DFT results

With GGA-PBEsol, we obtain for CoNiRu (space group I4mm) a density of states within about 0.4 eV of the Fermi level of 1.452 states/eV per atom, a spin polarisation near the Fermi level of -8.17 % and a largest spin moment on one atom of 0.894 μB.
With GGA-PBEsol, we obtain for As<sub>2</sub>Ga<sub>3</sub>InSb<sub>2</sub> (space group Cmm2) a shear modulus (Hill average) of 30.82 GPa, a Young's modulus (Hill average) of 78.03 GPa, a Poisson's ratio (Hill average) of 0.266 and a Vickers hardness (empirical estimate) of 4.653 GPa.